DFT results

crystal  system  method  remark  optical (0 → +1) transition level above the o-Hf0.5Zr0.5O2 VBM [eV]  lattice relaxation energy following the vertical 0 → +1 transition [eV]  ΔQ between the relaxed geometries of charge states +1 and 0 [amu^½ Å]
interstitial H near the interface of orthorhombic Hf0.5Zr0.5O2(100) on amorphous Al2O3  3.5 Å into the amorphous Al2O3 from interface 1, bonded to 1 O at charge +1, bonded to 2 Al at charge -1  HSE  one site in one model; one charge is only metastable; its depth differs with its charge; this method missed its lab check; includes rebonding  0.65  5.13  8.2